First-principles data

According to r2SCAN+rVV10, a (10-10) slab of W₂MgCaN₄ in P-3m1, trigonal has a surface energy of 2.68 J/m2.

According to r²SCAN, a (111) slab of Al₄La₂O₉ in Pbam, orthorhombic has a surface energy of 1.09 J/m2.

At the r²SCAN level, a (001) slab of ZnAu₅ in C2/m, monoclinic (different surface termination) shows a surface energy of 0.82 J/m2.

At the r²SCAN level, the (013) surface of Mn2Co2Ni2SnGe in Amm2 shows a surface energy of 1.56 J/m2.

At the r²SCAN level, the (010) surface of Sn2Nb2O7 in Pc shows a surface energy of 0.37 J/m2.

At the GGA-PBEsol level, a (101) slab of Ru₃Pr₂Ge₅ in P4/mnc, tetragonal shows a surface energy of 1.28 J/m2.

At the r²SCAN level, a (011) slab of BeK₂S₂ in Ibam, orthorhombic shows a surface energy of 0.31 J/m2.

At the r²SCAN level, a (111) slab of Al₇Cu₂₄Ti in Fm-3m, cubic shows a surface energy of 1.72 J/m2.

At the LDA level, a (100) slab of Zn₃Be₁₂Cu₈Zr₂Sc₄ in I4/mmm, tetragonal shows a surface energy of 2.20 J/m2.

According to GGA-PBEsol, a (112) slab of Pt₅Ir₃P₃ in I4₁md, tetragonal has a surface energy of 1.84 J/m2.

At the r²SCAN level, a (011) slab of vanadium antimonate in C2/c, monoclinic shows a surface energy of 0.04 J/m2.

At the r²SCAN level, a (100) slab of AlW₂GeSi₂ in Aem2, orthorhombic shows a surface energy of 2.30 J/m2.

According to r2SCAN+D4, a (10-13) slab of bismuth(III) telluride in P6₃mc, hexagonal has a surface energy of 0.42 J/m2.

At the r²SCAN level, the (101) surface of NaB13C2 in Imma shows a surface energy of 2.71 J/m2.

At the r²SCAN level, a (110) slab of Ac₃BC₂N in P2/m, monoclinic shows a surface energy of 0.73 J/m2.

According to r²SCAN, a (001) slab of TiMgN₂ in Pmc2₁, orthorhombic has a surface energy of 1.02 J/m2.

According to r²SCAN, a (121) slab of orthorhombic yttrium indate has a surface energy of 1.28 J/m2.

According to r²SCAN, a (01-15) slab of Pb₃Ge₂Se₆ in R-3c, rhombohedral has a surface energy of 0.21 J/m2.

At the r²SCAN level, the (0001) surface of Ti2Cu2P3 in P63/mmc shows a surface energy of 1.02 J/m2.

At the r²SCAN level, the (102) surface of TlAgZn2Se4 in I-42m shows a surface energy of 0.34 J/m2.

According to r2SCAN+rVV10, a (001) slab of Ni₄CsGe₃ in P4/mmm, tetragonal (ISPIN = 1) has a surface energy of 0.42 J/m2.

At the r²SCAN level, a (101) slab of AlBe₂AgS₄ in I-4, tetragonal shows a surface energy of 0.84 J/m2.

At the r²SCAN level, the (100) surface of Sr32PbGe7N32 in C2 shows a surface energy of 1.02 J/m2.

At the r2SCAN+rVV10 level, a (211) slab of Zn₂PtLi in F-43m, cubic shows a surface energy of 1.36 J/m2.

According to r²SCAN, a (11-20) slab of CuNiGe in P6₃/mmc, hexagonal (ISPIN = 1) has a surface energy of 1.05 J/m2.

At the r²SCAN level, a (100) slab of Au₉Ag₄ in Fm-3m, cubic shows a surface energy of 1.02 J/m2.

According to r²SCAN, a (100) slab of FeTaSi₂ in Pbam, orthorhombic has a surface energy of 2.31 J/m2.

At the r²SCAN level, a (103) slab of MoP₂S in P-1, triclinic shows a surface energy of 0.55 J/m2.

According to r2SCAN+rVV10, a (10-11) slab of Pt₉Sr₅P₇ in P-6, hexagonal has a surface energy of 1.13 J/m2.

According to r²SCAN, a (0001) slab of Pa₃CsO₂N₄ in P-3m1, trigonal (remark: may be polar) has a surface energy of 0.95 J/m2.

According to r2SCAN+rVV10, a (041) slab of AgLa₃Sb₂Te₂ in Cc, monoclinic has a surface energy of 0.89 J/m2.

According to r²SCAN, the (001) surface of MgV2O6 in C2/m has a surface energy of 0.51 J/m2.